Computed values

We ran HSE06 on r2SCAN geometries on the P63mc phase of GaN incorporating 2.7×10²¹ Pb atoms per cm³ in place of 6.25% of its Ga atoms (periodically repeated neutral dopants, lattice constants fixed at the undoped r2SCAN values, no SOC) (remark: not checked against measurements; its carriers are neither clearly free nor bound) and found that its calculated mean energy of the majority-spin in-gap impurity band above the valence band maximum is 2.61 eV, its calculated lower edge of the spin-up (majority) impurity band in the bandgap relative to EV is 1.65 eV, its calculated top of the spin-up (majority) in-gap impurity band, referenced to the valence band top is 2.98 eV, its fractional occupation of the majority-spin impurity band in the band gap is 91 %, its percentage lead character of the dopant-induced in-gap band in the majority spin channel is 34 % and its projection of the spin-up (majority) in-gap impurity band onto the atoms adjacent to Pb is 53 %.